DFT results

At the r2SCAN level, Fe2SbTe (#187) (-1.6% uniaxial strain along [0001]) shows a density of states within about 0.2 eV of the Fermi energy of 0.833 states/eV per atom, a mean magnitude of the group velocity on the Fermi surface of 2.929 10⁵ m/s, a spin polarization ratio near the Fermi energy of -34.02 % and a largest atomic spin magnetic moment of 1.868 μ_B. According to PET-MAD-S 1.6 (machine-learned potential), Pt3PdGeSi3 (#6) (remark: without LO-TO splitting) has a highest phonon wavenumber at q = 0 (without LO–TO splitting) of 378 cm^-1.